Simulation summary

Li4TaNbV2S8 (Imm2) by DFT-r2SCAN (remark: doubtful: the gap is so narrow that the bands may be inverted) -> harmonic mean of the directional hole effective masses 0.802 m_0
Sr₅SSe₄ (No. 139) by r²SCAN+SOC -> harmonic mean of the directional hole effective masses 0.478 m_0
half-Heusler RhTiSb by DFT-r2SCAN -> harmonic mean of the directional hole effective masses 0.645 m_0
ZrSe₂ (No. 29) by DFT-PBEsol -> harmonic mean of the directional hole effective masses 0.267 m_0
WMoSe2Te2 (Cm), sheet, 2 layers by r²SCAN-L -> harmonic mean of the directional hole effective masses 0.572 m_0
GaZnMgPN₄ (No. 7) by r²SCAN+D3(BJ)-ATM -> harmonic mean of the directional hole effective masses 1.311 m_0, highest Γ-point phonon frequency of the simulation cell 929.8 cm-1, E_mix (ref. Mg₂GaPN₄ and Zn₂GaPN₄, both Pmn21) -4.976 meV/atom
Al2S2Se (C2/m) by rVV10 -> harmonic mean of the directional hole effective masses 0.630 m_0, VRH shear modulus G 18.50 GPa, Young's modulus (Voigt–Reuss–Hill average) 46.49 GPa, isotropic Poisson ratio (VRH) 0.256
GaAlCu₂O₄ (No. 44) by DFT-r2SCAN (remark: doubtful: two programs disagree under PBEsol) -> harmonic mean of the directional hole effective masses 4.181 m_0
Pd₂RbCs₃Se₄ (No. 8) by DFT-r2SCAN -> harmonic mean of the directional hole effective masses 1.258 m_0, VRH shear modulus G 11.32 GPa, Young's modulus (Voigt–Reuss–Hill average) 30.01 GPa, E_mix (ref. Rb₂PdSe₂ and Cs₂PdSe₂, both Immm) 4.394 meV/atom, isotropic Poisson ratio (VRH) 0.325, polycrystalline P-wave velocity 2.884 km/s
Li4Al2GaBSe8 (C2) by TASK -> harmonic mean of the directional hole effective masses 0.632 m_0
Al₂InAs₃ (No. 9) by DFT-PBEsol -> harmonic mean of the directional hole effective masses 0.172 m_0, VRH shear modulus G 34.90 GPa, Young's modulus (Voigt–Reuss–Hill average) 89.13 GPa, isotropic Poisson ratio (VRH) 0.277, empirically predicted hardness HV 5.270 GPa
HfZr3S8 (P2/m) by DFT-PBEsol -> harmonic mean of the directional hole effective masses 0.750 m_0
Pd2OCl2 (I41/amd) by DFT-PBEsol -> harmonic mean of the directional hole effective masses 1.618 m_0
Ga₅Sc₇Ge₆O₃₀ (No. 1) by AM05 (remark: doubtful) -> harmonic mean of the directional hole effective masses 3.163 m_0
Zn₆Cd₂SeSTe₆ (No. 8) by DFT-r2SCAN -> harmonic mean of the directional hole effective masses 0.246 m_0, E_mix (ref. CdZn₃SeTe₃ and CdZn₃STe₃, both R3m) -0.210 meV/atom
Be3HgS4 (P-43m) by DFT (LDA) -> harmonic mean of the directional hole effective masses 0.531 m_0
Sr3AsSb (Pmmn) by DFT-HSE06 -> harmonic mean of the directional hole effective masses 0.976 m_0
BaSeS (No. 63) by GLLB-SC -> harmonic mean of the directional hole effective masses 0.763 m_0
BiSBr (P21/m), sheet, 3 layers by TASK -> harmonic mean of the directional hole effective masses 1.503 m_0
TiZrMg₂O₆ (No. 146) by TPSS (remark: doubtful) -> harmonic mean of the directional hole effective masses 2.056 m_0
TaLi₂O₃ (No. 12) by LAK -> harmonic mean of the directional hole effective masses 1.737 m_0
K₂Mg₂AsBi (No. 99) by DFT-PBEsol (remark: doubtful) -> harmonic mean of the directional hole effective masses 0.482 m_0
TiP2O6F2 (P-3m1), sheet, 1 layer by r²SCAN+D3(BJ) -> harmonic mean of the directional hole effective masses 1.300 m_0
NbScO₄ (No. 12) by DFT-r2SCAN (remark: doubtful) -> harmonic mean of the directional hole effective masses 5.664 m_0